{"formula": "Cu₂InAlO₄", "sg": "No. 12", "xc": "DFT-PBEsol", "remark": "doubtful", "hole mass (harmonic mean over directions) [m_e]": 2.761}
{"formula": "MnSe₂O₆", "sg": "No. 14", "case": "-1.5% uniaxial strain along [001]", "xc": "DFT-PBEsol", "hole mass (harmonic mean over directions) [m_e]": 3.241, "largest spin moment on one atom [μB]": 2.672, "energy relative to the unstrained cell [meV/atom]": 0.508, "uniaxial stress, positive in tension [GPa]": -0.694}
{"formula": "ordered Ge₁.₅Si₁.₅N₄", "sg": "No. 146", "case": "-1% biaxial strain in the (10-10) plane", "xc": "DFT-PBEsol", "remark": "doubtful", "hole mass (harmonic mean over directions) [m_e]": 1.404, "energy relative to the unstrained cell [meV/atom]": 3.040}
{"formula": "CdZnSSe", "sg": "No. 156", "case": "on the lattice of MgZnSSe", "xc": "rSCAN", "hole mass (harmonic mean over directions) [m_e]": 0.395}
{"formula": "AuSbSn₂O₆", "sg": "No. 25", "xc": "DFT-PBE", "remark": "doubtful", "hole mass (harmonic mean over directions) [m_e]": 1.346}
{"formula": "ScInGa₂O₆", "sg": "No. 146", "xc": "DFT-PBE", "remark": "doubtful", "hole mass (harmonic mean over directions) [m_e]": 1.918}
{"formula": "Hf₂ZrSnO₈", "sg": "No. 111", "xc": "mBJ", "remark": "doubtful", "hole mass (harmonic mean over directions) [m_e]": 2.401}
{"formula": "RbCuO", "sg": "No. 139", "xc": "DFT-r2SCAN", "remark": "doubtful", "hole mass (harmonic mean over directions) [m_e]": 5.724}
{"formula": "ordered AlP₀.₇₅As₀.₂₅", "sg": "No. 160", "case": "+3% shear strain between [0001] and [11-20]", "xc": "PBE+D3(BJ)", "hole mass (harmonic mean over directions) [m_e]": 0.346, "energy relative to the unstrained cell [meV/atom]": 2.407, "shear stress [GPa]": 1.230}
{"formula": "SrF₂", "sg": "No. 62", "xc": "DFT-r2SCAN", "hole mass (harmonic mean over directions) [m_e]": 2.323}
{"formula": "ScYAl4N6", "sg": "Cm", "xc": "DFT-PBEsol", "hole mass (harmonic mean over directions) [m_e]": 1.475}
{"formula": "ordered W₀.₅Mo₀.₅O₃", "case": "sheet, +2% uniaxial strain in its plane, at right angles to a shortest lattice vector", "xc": "DFT-PBE", "hole mass (harmonic mean over directions) [m_e]": 1.296, "energy relative to the unstrained cell [meV/atom]": 2.254, "uniaxial stress, positive in tension [N/m]": 2.228}
{"formula": "PtZrTiS₆", "case": "sheet", "xc": "PBE+SOC", "hole mass (harmonic mean over directions) [m_e]": 0.485}
{"formula": "SnSiO4", "sg": "C2", "case": "+2% uniaxial strain along [001]", "xc": "DFT-PBEsol", "remark": "doubtful", "hole mass (harmonic mean over directions) [m_e]": 6.065}
{"formula": "ordered Si₂.₅Ge₀.₅P₄", "sg": "No. 9", "xc": "DFT-PBEsol", "hole mass (harmonic mean over directions) [m_e]": 1.545}
{"formula": "Pd₃P₂S₈", "sg": "No. 164", "case": "-1.5% uniaxial strain along [1-100]", "xc": "rev-vdW-DF2", "hole mass (harmonic mean over directions) [m_e]": 1.210, "energy relative to the unstrained cell [meV/atom]": 0.312, "uniaxial stress, positive in tension [GPa]": -0.302}
{"formula": "Cd₃Hg₃Be₅ZnS₁₂", "sg": "No. 157", "case": "-3% biaxial strain in the (0001) plane", "xc": "DFT-r2SCAN", "hole mass (harmonic mean over directions) [m_e]": 0.450, "energy relative to the unstrained cell [meV/atom]": 13.86, "mean in-plane stress, positive in tension [GPa]": -3.704}
{"formula": "RbSn2As3O12", "sg": "R-3", "case": "on the lattice of RbSn2P3O12", "xc": "DFT-PBEsol", "hole mass (harmonic mean over directions) [m_e]": 2.518}
{"formula": "TlAlH₄", "sg": "No. 119", "xc": "DFT-PBE", "hole mass (harmonic mean over directions) [m_e]": 0.979}
{"formula": "Ba2BiVO6", "sg": "I4/m", "xc": "DFT-PBE", "hole mass (harmonic mean over directions) [m_e]": 0.346}
{"formula": "thortveitite-type Cd₂As₂O₇", "case": "-0.75% biaxial strain in the (001) plane", "xc": "DFT (LDA)", "hole mass (harmonic mean over directions) [m_e]": 1.552, "energy relative to the unstrained cell [meV/atom]": 0.456, "mean in-plane stress, positive in tension [GPa]": -0.730}
{"formula": "InGaN2", "sg": "P3m1", "xc": "DFT-r2SCAN", "hole mass (harmonic mean over directions) [m_e]": 0.244}
{"formula": "SiO₂", "sg": "No. 5", "case": "-3% uniaxial strain along [010], other dimensions held", "xc": "PBE+D3(BJ)", "remark": "doubtful", "hole mass (harmonic mean over directions) [m_e]": 4.629}
{"formula": "cubic perovskite TlMnF₃", "case": "+2.25% uniaxial strain along [001]", "xc": "DFT (LDA)", "hole mass (harmonic mean over directions) [m_e]": 3.019, "largest spin moment on one atom [μB]": 4.768, "measured": "unstrained TlMnF3 (cubic perovskite, Pm-3m): ordered moment = 4.9 μB (for Mn, 4.2 K, neutron diffraction)"}
{"formula": "ordered AlP₀.₅As₀.₅", "sg": "No. 160", "xc": "DFT-PBE", "hole mass (harmonic mean over directions) [m_e]": 0.277, "shear modulus (Hill average) [GPa]": 43.11, "Young's modulus (Hill average) [GPa]": 108.5, "elastic constant C11 [GPa]": 140.0, "elastic constant C12 [GPa]": 46.29}
{"formula": "Sn₃N₄", "sg": "No. 159", "xc": "DFT-PBE", "remark": "doubtful", "hole mass (harmonic mean over directions) [m_e]": 1.519}
{"formula": "BaAl2HfO6", "sg": "P4/mmm", "xc": "DFT-PBEsol", "remark": "doubtful", "hole mass (harmonic mean over directions) [m_e]": 1.995}
{"formula": "Cs₅SeCl₃", "sg": "No. 189", "xc": "PBE+D3(BJ)", "remark": "doubtful", "hole mass (harmonic mean over directions) [m_e]": 3.694}
{"formula": "VF2", "sg": "P42/mnm", "case": "+0.5% biaxial strain in the (001) plane", "xc": "mBJ", "hole mass (harmonic mean over directions) [m_e]": 4.445, "largest spin moment on one atom [μB]": 2.760}
{"formula": "Mg2TiO4", "sg": "P4122", "xc": "DFT-PBE", "remark": "doubtful", "hole mass (harmonic mean over directions) [m_e]": 1.528}
{"formula": "ordered Zn₀.₅Hg₀.₅S", "sg": "No. 115", "case": "on the lattice of CdHgS2", "xc": "r2SCAN+D4", "hole mass (harmonic mean over directions) [m_e]": 0.205}
{"formula": "Ti3Pt3Ge2Si", "sg": "I-4m2", "case": "+1.5% biaxial strain in the (001) plane", "xc": "DFT-PBE", "hole mass (harmonic mean over directions) [m_e]": 0.672, "energy relative to the unstrained cell [meV/atom]": 4.299, "mean in-plane stress, positive in tension [GPa]": 2.679}